Computed values

formula & symmetry & system & functional & remark & result \\
\hline
amorphous ZrO2 sandwiched between TiN(001) electrodes & - & O atom (bonded to 2 Zr at 1.94 to 2.02 Å with an angle of 110°; 3.8 Å into the amorphous ZrO2 from the electrode's outer plane) in a stack & r2SCAN ΔSCF & atoms' shifts narrowly missed their lab check; one small model of the interface; the stack has a lower, rebuilt form; the shift's zero is unsure by a few tenths of an eV & O 1s binding energy shift relative to the average in amorphous ZrO2 at 3 to 5.5 Å from the metal -0.97 eV \\
La5Ni2Al3 & Cmcm, No. 63 & r²SCAN geometry, b < c < a setting & r2SCAN + Boltzmann transport with a constant relaxation time & this method missed its lab check on Hall coefficients for a constant mean free path; the mean Hall coefficient's sign depends on the scattering that is assumed & ordinary low-field Hall coefficient RH for B ∥ a at 295 K (negative for electrons) 1.43 ×10⁻¹⁰ m³/C; ordinary RH at 295 K (H ∥ b, low-field limit, negative if electron-like) -4.19 ×10⁻¹⁰ m³/C; low-field ordinary Hall coefficient RH at 295 K for B ∥ c 0.721 ×10⁻¹⁰ m³/C; orientation-averaged normal Hall coefficient at 295 K (low field, negative for n-type conduction) -0.681 ×10⁻¹⁰ m³/C \\
Sc-substituted AlN in the layered hexagonal phase, kept flat, with Sc at 41.7% cation-site occupancy & - & in-plane lattice fixed to that of wurtzite (0001) at -2% biaxial strain, one Al28Sc20N48 special quasirandom structure & DFT-r2SCAN & not checked against measurements & total energy relative to the wurtzite-structure film 330.9 meV per formula unit \\
the gas-phase dissociative electron attachment e⁻ + Rh(O)H → RhH + O⁻ & - & - & CCSD(T)//ωB97X-D3(BJ) & not checked against measurements; some of this molecule's thresholds have a large triples correction & thermochemical onset at 0 K 2.43 eV \\
solid Ga(iPr-amd)3 & - & molecular crystal, space group R3, 1 formula unit per primitive cell, hypothetical packing copied from the In analogue, an ordered model of a disordered crystal & rev-vdW-DF2 & this method missed its lab check on differences between like compounds; melting and decomposition are ignored; this method overstates metal-organics' vapor pressures, on average over tenfold; this functional's sublimation energies depend on the pseudopotentials & log10 of the vapor pressure in Pa at 25 °C -6.2; log10 of the vapor pressure in Pa at 125 °C 0.1; log10 of the vapor pressure in Pa at 175 °C 2.1; log10 of the vapor pressure in Pa at 225 °C 3.7; T_subl at p_sat = 1 Torr 449 K \\
P42/nmc-phase ZrO2 with 6.25% Sc cation substitution, charge-compensated by vacancies on 1.56% of O sites, plus uncompensated vacancies on another 1.56% of O sites & - & relaxed lattice parameters and positions (zero stress), one Zr30Sc2O62 SQS, no configurational averaging & DFT-PBEsol & the same calculation in r2SCAN+rVV10 missed its lab check & relative energy with respect to the ferroelectric Pca2_1 phase 5.8 meV per formula unit \\
O substituting for one Cu atom at a depth of 2.1 Å in Cu(111) & - & O shifts off the site during geometry optimization & rev-vdW-DF2 & this method missed its lab check on pure metals & reaction energy for substituting O for Cu, consuming H2O(g) and releasing H2(g) and Cu(s) 2.47 eV; solute segregation energy (zero at the corresponding site 4.1 Å deep, negative where this site is more stable) -0.07 eV \\
SrNi3Ge2 & P63/mmc, No. 194 & orientation-averaged, single crystal, diffuse surface scattering (p = 0) & RPBE + a Boltzmann size-effect model & not checked against measurements; its bulk resistivity comes from a calculation that missed its lab check & film resistivity ρ at t = 5 nm, T = 295 K 120 μΩ cm; film resistivity ρ at t = 10 nm, T = 295 K 93.3 μΩ cm; film resistivity ρ at t = 20 nm, T = 295 K 78.7 μΩ cm; film resistivity ρ at t = 50 nm, T = 295 K 70.2 μΩ cm \\
free-standing (111) slab of nonpolar orthorhombic (Pbcn) Hf0.5Zr0.5O2 with 3 cation layers & - & clean slab, Hf and Zr on alternating planes, indexed to a 4.9 × 5.7 × 5.2 Å bulk cell & r2SCAN+rVV10 & not checked against measurements; it may have no barrier to the lower form; only metastable & surface energy (mean of both faces) 1.6 J/m^2; total energy relative to the bulk m-phase (P21/c) 934.6 meV per cation; relative energy (vs. this slab's lowest-energy structure found) 83 meV per cation; absolute value of the vacuum-level discontinuity across the film 0.09 eV \\
a-Al2O3 (7.2 OH/nm²) & - & reaction [C6H5S]* + Mo(CO)6 → [C6H5S]Mo(CO)5* + CO at a full inhibitor layer of benzenethiol (bound by PhSH + OH* → C6H5S* + H2O; 2.7 per nm²), less one molecule per cell,, lateral cell area 1.11 nm², under 10 Pa of gas & transition-state theory on r2SCAN+rVV10 & not checked against measurements; one patch of a glass that a learned potential made; the slab has a lower form; with estimated vibrations & Arrhenius Ea of the reaction from the adsorbed state at 250 °C 1.06 eV; lg(A/s⁻¹) for the forward reaction of the adsorbed reactant, T = 250 °C 13.1; log10 of the rate constant from the adsorbed state in s⁻¹ at 250 °C 2.9; log10(k_−1/s⁻¹) for the reverse step at 250 °C 6.8; lg of the reactive collision probability at the surface at 250 °C -8.3 \\
Sm-doped m-Hf0.5Zr0.5O2 (P21/c), 12.5 cat% Sm, with 3.12% compensating O vacancies & - & relaxed lattice parameters and positions (zero stress), one Hf14Zr14Sm4O62 SQS, no configurational averaging & HSE06 on r2SCAN+rVV10 geometries & not checked against measurements; the polar phase is strongly distorted & relative energy with respect to the ferroelectric Pca2_1 phase -35.3 meV per formula unit \\
amorphous WO3 with 4.1 OH per nm² (a model of tungsten's native oxide), carrying the product of O-H* + MoO2Cl2 → O-MoO2Cl* + HCl & - & reaction MoO2Cl* + H2 → MoHOCl(OH)*, cell footprint 1.46 nm² & ωB97M-V//r2SCAN+rVV10 & not checked against measurements; one patch of a glass that a learned potential made; the precursor's own reaction is doubtful & apparent barrier (transition state vs. separated reactants) 1.87 eV; E(adsorbed products) − E(separated reactants) 0.45 eV \\